crystal  method  remark  formation energy relative to CH₄(g) and H₂(g) [eV]
CH₃CH₂C on the (321) surface of molybdenum  rev-vdW-DF2  this method missed its lab check  1.33